Crystal; System; Method; Remark; Result
amorphous In-Ga-Zn oxide (In:Ga:Zn = 1:3:2); "Ga atom (neighbours O at 1.87, 1.91 and 1.92 Å; H at 1.62 Å; nearest metal Zn at 2.88 Å; 1.62 Å from the defect) at an O vacancy holding one H (charge +1; as H on metal; the missing O was bonded to 1 Ga and 3 Zn; nearest metals Ga at 1.7 Å, Zn at 2.1 Å, Zn at 2.1 Å, Zn at 2.3 Å and Ga at 3.0 Å)"; LAK on r2SCAN geometries; "such values missed their lab check; a learned potential made the glass"; "quadrupole coupling C_Q of ⁷¹Ga -9.9 MHz; field-gradient asymmetry η 0.79"
non-crystalline Ta2O5; one H2O molecule, energetically preferred site in one glass model, centered 1.84 Å from the nearest atom of the unperturbed network, closest approach H–O at 1.55 Å; r2SCAN on r2SCAN+rVV10 geometries; "not checked against measurements; a learned potential made the glass; bonds of the glass change; for the intact gas, which may also react with the glass"; solution energy (from the free gas, negative if bound) -0.82 eV